Simulation summary

A hydroxyl's O at interstitial H (charge +1) in amorphous InGaZnO4 cooled from the melt at 270 K/ps was studied in LAK on r2SCAN geometries (remark: such values missed their lab check; a learned potential made the glass; some sites include a lasting rearrangement of the glass), where its 36-site mean of the magnitude of C_Q = eQV_zz/h for O-17 equals 5.75 MHz, its minimum absolute nuclear quadrupole coupling constant C_Q of oxygen-17 among 36 sites equals 3.05 MHz, its ¹⁷O NMR quadrupolar coupling magnitude abs(C_Q), highest of 36 sites equals 7.21 MHz, its 1σ width of the distribution of oxygen-17 quadrupolar coupling (C_Q) magnitudes over 36 sites equals 0.93 MHz and its average magnitude of C_Q = e²qQ/h for ¹⁷O over the 7 sites with a bonding environment of 2 In and 1 Zn equals 5.63 MHz.
Within PBEsol on r2SCAN geometries, Bi migration by the vacancy mechanism in ZrB2 (P6/mmm) (on Zr's site, paired with a vacancy of Zr, rich limits set by the pure elements or spontaneous vacancies, ignoring other compounds) (remark: the same calculation in r2SCAN missed its lab check; may not be converged with the cell's size; an upper bound; diffusion in real samples may be far faster) is found to have an activation energy of diffusion with equilibrium vacancies, Zr-rich of 10.69 eV and an activation energy of diffusion with equilibrium vacancies, B-rich of 7.45 eV.
Within rev-vdW-DF2, the surface reaction AlI3* → AlI2* + I* on RhAl (110), Al/Rh-terminated, carrying 4.9 I per nm² beforehand (1.01 nm² cell) (remark: this method missed its lab check on clean surfaces' barriers; an adsorbed state may be short-lived; the barrier may be too high, as the path starts above the reactants' lowest state; no saddle, and the path may rise further) is found to have an activation energy along the proposed path, from the adsorbed reactant of 0.39 eV.
An In atom (bonded to 6 O; 3.25 Å from the defect) at interstitial H (charge -1; as a hydroxyl; nearest metals In at 2.4 Å, In at 2.5 Å, In at 2.7 Å, In at 2.9 Å and Ga at 3.2 Å) in a-InGaZnO (In:Ga:Zn = 10:1:1) was studied in r²SCAN (remark: not checked against measurements; a learned potential made the glass; it may ionize in a larger cell; metals trap two of the electrons, and in HSE06 such forms are almost never as stable as charge +1; includes a lasting rearrangement of the glass; without the cell's charged background, about 0.2 eV higher per unit of positive charge; with the core hole its sign may differ), where its initial-state indium 1s core-electron binding energy minus its mean value in the film without defects equals 0.75 eV and its In 1s binding energy shift without final-state effects, relative to the same atom in the absence of the defect equals -0.01 eV.